Simulation summary

Calculations on copper indium oxide (Cu6InO8) in Fm-3m with r2SCAN yield an average on-site IFC (Cu) of 262 N/m, an average on-site IFC (In) of 227 N/m and an average on-site IFC (O) of 205 N/m.
Calculations on p-type carriers in chalcopyrite MgGeSb2 with r2SCAN + spin-orbit coupling (remark: The undoped crystal's own electrons and holes change the coefficient by 10 μV/K or more up to 10¹⁸ per cm³ at 600 K and up to 10¹⁹ at 900 K, and the second set's often at heavier doping and lower temperature too. Those values hang on the gap, and on giving electrons and holes the same relaxation time. r2SCAN usually makes a gap too narrow. HSE06 gives these bands a gap of 0.87 eV) yield a largest ratio of power factor to scattering time at room temperature of 4.7 ×10¹⁰ W/(m K² s), a largest ratio of power factor to scattering time at 600 K of 15 ×10¹⁰ W/(m K² s) and a largest ratio of power factor to scattering time at 900 K of 28 ×10¹⁰ W/(m K² s).
Calculations on Zn2SiO5 in Imm2 (at 300 K) with r2SCAN yield a lattice component of thermal conductivity (κl) of 6.9 W/m·K, a kL (no isotope scattering) of 7.0 W/m·K, a κ_lat (grain size 100 nm) of 3.6 W/m·K, a lattice contribution to the thermal diffusivity of 3.2 mm²/s, a heat capacity at constant volume (Cv) of 2.15 MJ/(m³ K) and a specific-heat-weighted anharmonic phonon linewidth in percent of frequency of 2.2.
With r2SCAN, we obtain for ordered Ga0.5Al0.5N in P3m1 (remark: signs depend on the cell's orientation) a nonlinear optical coefficient d22 of 1.45 pm/V, a nonlinear optical coefficient d31 of -0.61 pm/V and a nonlinear optical coefficient d33 of -0.40 pm/V.
With r2SCAN, we obtain for SnB2O3F2 in P31m (remark: without LO-TO splitting) a highest-frequency Γ mode without LO–TO splitting of 1043 1/cm.
With r2SCAN, we obtain for AlVMoO7 in Pnma (at 600 K) a κL along a of 1.3 W/m·K, a κ_lat (b axis) of 3.0 W/m·K and a κ_lat (c axis) of 1.2 W/m·K.
With r2SCAN + spin-orbit coupling, we obtain for p-type carriers in cesium magnesium hydride (Cs2MgH4) in I4/mmm a Seebeck coefficient S at room temperature and doping concentration 1e+18 cm⁻³ of 667 μV/K, a Seebeck coefficient S at room temperature and doping concentration 1e+19 cm⁻³ of 470 μV/K, a Seebeck coefficient S at room temperature and doping concentration 1e+20 cm⁻³ of 276 μV/K and a Seebeck coefficient S at room temperature and doping concentration 1e+21 cm⁻³ of 108 μV/K.
With r2SCAN, we obtain for post-aragonite SrCO3 in Pmmn a wavenumber of the highest-lying longitudinal polar phonon of 1557 1/cm.
Calculations on beta-HfMo2O8 (T/K = 600) with r2SCAN yield a phonon frequency below which 50% of the heat is carried of 66 1/cm and a phonon frequency below which 90% of the heat is carried of 672 1/cm.
Calculations on ordered In0.5Al0.5N in Pmc2_1 with r2SCAN (remark: signs depend on the cell's orientation) yield an ionic Pockels coefficient r13 of 0.86 pm/V, an ionic Pockels coefficient r33 of -1.46 pm/V, an ionic Pockels coefficient r51 of 0.38 pm/V, an ionic Pockels coefficient r23 of 0.76 pm/V and an ionic Pockels coefficient r42 of 0.55 pm/V.
With r2SCAN+rVV10, we obtain for InSbTe3 in P2_1/m (T/K = 300) a phonon frequency below which 50% of the heat is carried of 25 1/cm and a phonon frequency below which 90% of the heat is carried of 74 1/cm.
Calculations on p-type carriers in CdZn4Se4S in Imm2 with HSE06 + spin-orbit coupling yield a maximum power factor per unit relaxation time (PF/τ) for Seebeck magnitudes ≥ 100 μV/K at 600 K of 22 ×10¹⁰ W/(m K² s).
With r2SCAN+U, we obtain for indium tin molybdenum oxide (InSnMoO6) in P4_2nm a nearest-neighbour Mo–O distance of 1.93 Å, a nearest-neighbour Sn–O distance of 2.03 Å and a nearest-neighbour In–O distance of 2.11 Å.
With r2SCAN + spin-orbit coupling, we obtain for electrons as charge carriers in calcium indium aluminum sulfide (Ca2InAlS5) in Cmc2_1 a largest ratio of power factor to scattering time at room temperature of 11 ×10¹⁰ W/(m K² s), a largest ratio of power factor to scattering time at 600 K of 24 ×10¹⁰ W/(m K² s) and a largest ratio of power factor to scattering time at 900 K of 37 ×10¹⁰ W/(m K² s).
With r2SCAN, we obtain for ZnCrO4 in Cmcm a formation energy per atom of -1.77 eV/atom.
With r2SCAN+rVV10, we obtain for BiCdO2Cl in P2_1/m (T/K = 300) a third-order anharmonic force in classically sampled thermal configurations as a percent of the harmonic force of 17, a % of heat-carrying phonon scattering from 4ph processes of 14 and a percentage contribution of tunneling to thermal conductivity of 8.